Q: What does r2SCAN give for InGa₂AlO₆ in R3̄, No. 148 (+0.75% biaxial strain in the (0001) plane)?
A: The volume is 10.6 Å³ per atom.

Task: estimate the AM05 result for La₂GaGe in Fm3̄m, No. 225.
Answer: volume 26.0 Å³ per atom